We ran r2SCAN+rVV10 shifted to the HSE06 gap on KCaBr2Cl [Cmcm] and found that its photon energy at which the direct absorption coefficient reaches 1 μm⁻¹ is 6.29 eV, its theoretical absorption threshold measured from the band-gap energy is 0.33 eV, its photon energy at which the direct absorption coefficient reaches 10 μm⁻¹ is 6.64 eV, its coefficient of direct absorption for 589 nm light is 0.00 per μm and its ideal solar cell efficiency for a 0.5 μm thick absorber with direct absorption only is 0.0 %.

When C14H14Cl2CuN2O [P2_1] is calculated with r2SCAN+rVV10 shifted to the HSE06 gap, the photon energy at which the direct absorption coefficient reaches 1 μm⁻¹ is 3.31 eV, the theoretical absorption threshold measured from the band-gap energy is 0.00 eV, the photon energy at which the direct absorption coefficient reaches 10 μm⁻¹ is 4.90 eV, the coefficient of direct absorption for 589 nm light is 0.00 per μm and the ideal solar cell efficiency for a 0.5 μm thick absorber with direct absorption only is 1.3 %.

We ran r2SCAN shifted to the HSE06 gap on ScInF4 [C2/c] and found that its photon energy at which the direct absorption coefficient reaches 1 μm⁻¹ is 4.03 eV, its theoretical absorption threshold measured from the band-gap energy is 0.36 eV, its photon energy at which the direct absorption coefficient reaches 10 μm⁻¹ is 4.47 eV, its coefficient of direct absorption for 589 nm light is 0.00 per μm and its ideal solar cell efficiency for a 0.5 μm thick absorber with direct absorption only is 0.0 %.

When SrMgF4 [I4_1/a] is calculated with r2SCAN shifted to the HSE06 gap, the photon energy at which the direct absorption coefficient reaches 1 μm⁻¹ is 9.09 eV, the theoretical absorption threshold measured from the band-gap energy is 0.03 eV, the photon energy at which the direct absorption coefficient reaches 10 μm⁻¹ is 9.65 eV, the coefficient of direct absorption for 589 nm light is 0.00 per μm and the ideal solar cell efficiency for a 0.5 μm thick absorber with direct absorption only is 0.0 %.

We ran r2SCAN shifted to the HSE06 gap on SrLa2HfO6 [R3] and found that its photon energy at which the direct absorption coefficient reaches 1 μm⁻¹ is 5.98 eV, its theoretical absorption threshold measured from the band-gap energy is 0.30 eV, its photon energy at which the direct absorption coefficient reaches 10 μm⁻¹ is 6.12 eV, its coefficient of direct absorption for 589 nm light is 0.00 per μm and its ideal solar cell efficiency for a 0.5 μm thick absorber with direct absorption only is 0.0 %.

When Na5InCl6 [C2/m] is calculated with r2SCAN+rVV10 shifted to the HSE06 gap, the photon energy at which the direct absorption coefficient reaches 1 μm⁻¹ is 4.25 eV, the theoretical absorption threshold measured from the band-gap energy is 0.02 eV, the photon energy at which the direct absorption coefficient reaches 10 μm⁻¹ is 4.62 eV, the coefficient of direct absorption for 589 nm light is 0.00 per μm and the ideal solar cell efficiency for a 0.5 μm thick absorber with direct absorption only is 0.0 %.

We ran r2SCAN+U shifted to the HSE06 gap on LiCeIn2Cl6 [C2/m] and found that its photon energy at which the direct absorption coefficient reaches 1 μm⁻¹ is 5.06 eV, its theoretical absorption threshold measured from the band-gap energy is 1.13 eV, its photon energy at which the direct absorption coefficient reaches 10 μm⁻¹ is 5.84 eV, its coefficient of direct absorption for 589 nm light is 0.00 per μm and its ideal solar cell efficiency for a 0.5 μm thick absorber with direct absorption only is 0.0 %.

We ran r2SCAN+rVV10 shifted to the HSE06 gap on C11H9F2N3O2 [P2_1] and found that its photon energy at which the direct absorption coefficient reaches 1 μm⁻¹ is 5.15 eV, its theoretical absorption threshold measured from the band-gap energy is 0.01 eV, its photon energy at which the direct absorption coefficient reaches 10 μm⁻¹ is 5.49 eV, its coefficient of direct absorption for 589 nm light is 0.00 per μm and its ideal solar cell efficiency for a 0.5 μm thick absorber with direct absorption only is 0.0 %.

When Li3BiMnO6 [C2] is calculated with r2SCAN+U shifted to the HSE06 gap, the photon energy at which the direct absorption coefficient reaches 1 μm⁻¹ is 3.74 eV, the theoretical absorption threshold measured from the band-gap energy is 0.15 eV, the photon energy at which the direct absorption coefficient reaches 10 μm⁻¹ is 3.93 eV, the coefficient of direct absorption for 589 nm light is 0.00 per μm and the ideal solar cell efficiency for a 0.5 μm thick absorber with direct absorption only is 0.5 %.

We ran r2SCAN shifted to the HSE06 gap on Eu2O2(CO3) [Cmcm] and found that its photon energy at which the direct absorption coefficient reaches 1 μm⁻¹ is 3.28 eV, its theoretical absorption threshold measured from the band-gap energy is 0.02 eV, its photon energy at which the direct absorption coefficient reaches 10 μm⁻¹ is 3.53 eV, its coefficient of direct absorption for 589 nm light is 0.00 per μm and its ideal solar cell efficiency for a 0.5 μm thick absorber with direct absorption only is 2.3 %.

We ran r2SCAN shifted to the HSE06 gap on Sr4Nb2O9 [C2/c] and found that its photon energy at which the direct absorption coefficient reaches 1 μm⁻¹ is 4.84 eV, its theoretical absorption threshold measured from the band-gap energy is 0.32 eV, its photon energy at which the direct absorption coefficient reaches 10 μm⁻¹ is 5.26 eV, its coefficient of direct absorption for 589 nm light is 0.00 per μm and its ideal solar cell efficiency for a 0.5 μm thick absorber with direct absorption only is 0.0 %.

We ran r2SCAN+rVV10 shifted to the HSE06 gap on C23H45N3O3 [P1] and found that its photon energy at which the direct absorption coefficient reaches 1 μm⁻¹ is 6.53 eV, its theoretical absorption threshold measured from the band-gap energy is 0.15 eV, its photon energy at which the direct absorption coefficient reaches 10 μm⁻¹ is 6.64 eV, its coefficient of direct absorption for 589 nm light is 0.00 per μm and its ideal solar cell efficiency for a 0.5 μm thick absorber with direct absorption only is 0.0 %.

We ran r2SCAN shifted to the HSE06 gap on KPrO2 [R-3m] (remark: 4f levels left out) and found that its photon energy at which the direct absorption coefficient reaches 1 μm⁻¹ is 5.12 eV, its theoretical absorption threshold measured from the band-gap energy is 0.05 eV, its photon energy at which the direct absorption coefficient reaches 10 μm⁻¹ is 5.36 eV, its coefficient of direct absorption for 589 nm light is 0.00 per μm and its ideal solar cell efficiency for a 0.5 μm thick absorber with direct absorption only is 0.0 %.

We ran r2SCAN+rVV10 shifted to the HSE06 gap on C14H7N3O6 [P2/c] and found that its photon energy at which the direct absorption coefficient reaches 1 μm⁻¹ is 3.50 eV, its theoretical absorption threshold measured from the band-gap energy is 0.36 eV, its photon energy at which the direct absorption coefficient reaches 10 μm⁻¹ is 4.15 eV, its coefficient of direct absorption for 589 nm light is 0.00 per μm and its ideal solar cell efficiency for a 0.5 μm thick absorber with direct absorption only is 1.3 %.

When PbAl2Si2O8 feldspar is calculated with r2SCAN shifted to the HSE06 gap + SOC, the photon energy at which the direct absorption coefficient reaches 1 μm⁻¹ is 5.47 eV, the theoretical absorption threshold measured from the band-gap energy is 0.06 eV, the photon energy at which the direct absorption coefficient reaches 10 μm⁻¹ is 5.64 eV, the coefficient of direct absorption for 589 nm light is 0.00 per μm and the ideal solar cell efficiency for a 0.5 μm thick absorber with direct absorption only is 0.0 %.

When BaSi2O5 [Pnma] is calculated with r2SCAN shifted to the HSE06 gap, the photon energy at which the direct absorption coefficient reaches 1 μm⁻¹ is 7.06 eV, the theoretical absorption threshold measured from the band-gap energy is 0.48 eV, the photon energy at which the direct absorption coefficient reaches 10 μm⁻¹ is 7.95 eV, the coefficient of direct absorption for 589 nm light is 0.00 per μm and the ideal solar cell efficiency for a 0.5 μm thick absorber with direct absorption only is 0.0 %.

We ran r2SCAN+U shifted to the HSE06 gap on rutile-type MnF2 and found that its photon energy at which the direct absorption coefficient reaches 1 μm⁻¹ is 5.65 eV, its theoretical absorption threshold measured from the band-gap energy is 0.84 eV, its photon energy at which the direct absorption coefficient reaches 10 μm⁻¹ is 6.99 eV, its coefficient of direct absorption for 589 nm light is 0.00 per μm and its ideal solar cell efficiency for a 0.5 μm thick absorber with direct absorption only is 0.0 %.

We ran r2SCAN+U shifted to the HSE06 gap on Na2CuCoF6 [P2_1/c] and found that its photon energy at which the direct absorption coefficient reaches 1 μm⁻¹ is 3.61 eV, its theoretical absorption threshold measured from the band-gap energy is 0.38 eV, its photon energy at which the direct absorption coefficient reaches 10 μm⁻¹ is 4.06 eV, its coefficient of direct absorption for 589 nm light is 0.00 per μm and its ideal solar cell efficiency for a 0.5 μm thick absorber with direct absorption only is 0.8 %.

We ran r2SCAN shifted to the HSE06 gap + SOC on K3ScU2O9 [P-3m1] and found that its photon energy at which the direct absorption coefficient reaches 1 μm⁻¹ is 3.49 eV, its theoretical absorption threshold measured from the band-gap energy is 0.13 eV, its photon energy at which the direct absorption coefficient reaches 10 μm⁻¹ is 4.34 eV, its coefficient of direct absorption for 589 nm light is 0.00 per μm and its ideal solar cell efficiency for a 0.5 μm thick absorber with direct absorption only is 1.2 %.

When TlSrGaF6 [P312] is calculated with r2SCAN shifted to the HSE06 gap, the photon energy at which the direct absorption coefficient reaches 1 μm⁻¹ is 6.36 eV, the theoretical absorption threshold measured from the band-gap energy is 0.17 eV, the photon energy at which the direct absorption coefficient reaches 10 μm⁻¹ is 6.47 eV, the coefficient of direct absorption for 589 nm light is 0.00 per μm and the ideal solar cell efficiency for a 0.5 μm thick absorber with direct absorption only is 0.0 %.

When Rb2Ti2O5 [C2/m] is calculated with r2SCAN shifted to the HSE06 gap, the photon energy at which the direct absorption coefficient reaches 1 μm⁻¹ is 5.18 eV, the theoretical absorption threshold measured from the band-gap energy is 0.03 eV, the photon energy at which the direct absorption coefficient reaches 10 μm⁻¹ is 5.47 eV, the coefficient of direct absorption for 589 nm light is 0.00 per μm and the ideal solar cell efficiency for a 0.5 μm thick absorber with direct absorption only is 0.0 %.

We ran r2SCAN+rVV10 shifted to the HSE06 gap on Zn2P2S6 [P-1] and found that its photon energy at which the direct absorption coefficient reaches 1 μm⁻¹ is 4.06 eV, its theoretical absorption threshold measured from the band-gap energy is 0.29 eV, its photon energy at which the direct absorption coefficient reaches 10 μm⁻¹ is 4.30 eV, its coefficient of direct absorption for 589 nm light is 0.00 per μm and its ideal solar cell efficiency for a 0.5 μm thick absorber with direct absorption only is 0.0 %.

When Cs4ZrO4 [P2_1/c] is calculated with r2SCAN+rVV10 shifted to the HSE06 gap, the photon energy at which the direct absorption coefficient reaches 1 μm⁻¹ is 4.93 eV, the theoretical absorption threshold measured from the band-gap energy is 0.60 eV, the photon energy at which the direct absorption coefficient reaches 10 μm⁻¹ is 5.51 eV, the coefficient of direct absorption for 589 nm light is 0.00 per μm and the ideal solar cell efficiency for a 0.5 μm thick absorber with direct absorption only is 0.0 %.

We ran r2SCAN+rVV10 shifted to the HSE06 gap on C16H17AlBrNS [P-1] and found that its photon energy at which the direct absorption coefficient reaches 1 μm⁻¹ is 3.49 eV, its theoretical absorption threshold measured from the band-gap energy is 0.05 eV, its photon energy at which the direct absorption coefficient reaches 10 μm⁻¹ is 3.74 eV, its coefficient of direct absorption for 589 nm light is 0.00 per μm and its ideal solar cell efficiency for a 0.5 μm thick absorber with direct absorption only is 1.3 %.